Task: estimate the DFT (PBEsol) result for La3Pd2Pt7 in R-3m, no. 166.
Answer: ΔEf -0.9 eV per atom

Task: estimate the r2SCAN meta-GGA result for Ag3Al4Ni6Rh3 in Cm, no. 8.
Answer: ΔEf -0.2 eV per atom

Task: estimate the DFT (PBEsol) result for SnTe2 in Pnnm, no. 58.
Answer: ΔEf -0.1 eV per atom

Task: estimate the r2SCAN meta-GGA result for MgMn2O4 in R3m, no. 160 (remark: not the ground state).
Answer: ΔEf -2.4 eV per atom

Q: What does PET-OMat-S (machine-learned potential) give for wurtzite HgSe in P63mc, no. 186?
A: The ΔEf is -0.2 eV per atom.
Experiment gives HgSe (F-43m) a formation enthalpy of -43.3 kJ/mol.

Task: estimate the PET-OMat-S (machine-learned potential) result for ISbSr2 in R-3m, no. 166.
Answer: ΔEf -1.4 eV per atom

Q: What does r2SCAN meta-GGA give for Au3BiIn in P3m1, no. 156?
A: The ΔEf is -0.1 eV per atom.

Task: estimate the DFT (PBEsol) result for MgPt4Ti3 in R-3m, no. 166.
Answer: ΔEf -0.8 eV per atom

Task: estimate the r2SCAN meta-GGA result for NSc4Si2 in I4/mmm, no. 139.
Answer: ΔEf -1.1 eV per atom

Q: What does SevenNet-l3i5 (machine-learned potential) give for GeLi2S4Zn in I-42m, no. 121?
A: The ΔEf is -0.9 eV per atom.

Q: What does r2SCAN meta-GGA give for Ba3Ge2Hg4 in C2/m, no. 12?
A: The ΔEf is -0.6 eV per atom.

Q: What does DFT (PBEsol) give for LiCu4S4 in P-3m1?
A: The ΔEf is -0.4 eV per atom.

Q: What does HSE06+D3(BJ) give for Zr2Pt3S5Se5 in P3m1 (remark: doubtful: it includes the strain energy of another functional's geometry)?
A: The ΔEf is -0.9 eV per atom.

Q: What does r2SCAN meta-GGA give for Hf6Ga2Si in P4/mmm?
A: The ΔEf is 0.0 eV per atom.

Q: What does PET-MAD-S 1.6 (machine-learned potential) give for As2KSn2 in R-3m, no. 166?
A: The ΔEf is -0.3 eV per atom.

Q: What does vdW-DF-cx give for Br4H2LuSc in P-6, no. 174 (remark: doubtful: it includes the strain energy of another functional's geometry)?
A: The ΔEf is -1.7 eV per atom.

Task: estimate the HSE06 hybrid DFT result for MnPt5 in P4/mmm, no. 123 (remark: not the ground state).
Answer: ΔEf -0.3 eV per atom

Task: estimate the OFR2 result for BaCu2P2Sn in P-3m1, no. 164.
Answer: ΔEf -0.4 eV per atom

Q: What does SCAN+rVV10 give for MgPbSSe in R-3m, no. 166 (remark: doubtful: it includes the strain energy of another functional's geometry)?
A: The ΔEf is -1.0 eV per atom.

Task: estimate the optB88-vdW result for Ni5Cu7 in Cmmm (remark: doubtful: it includes the strain energy of another functional's geometry).
Answer: ΔEf 0.0 eV per atom

Q: What does SevenNet-0 (machine-learned potential) give for AlF8Nb in Amm2, no. 38?
A: The ΔEf is -3.1 eV per atom.

Task: estimate the HSE06 hybrid DFT result for CGaRe2 in P-6m2, no. 187 (remark: doubtful: it includes the strain energy of another functional's geometry).
Answer: ΔEf 0.2 eV per atom

Q: What does r2SCAN meta-GGA give for Ag3BiSe4 in I-42m?
A: The ΔEf is -0.1 eV per atom.

Task: estimate the HSE06 hybrid DFT result for Te2V in P-6m2, no. 187 (remark: doubtful: it includes the strain energy of another functional's geometry).
Answer: ΔEf -0.5 eV per atom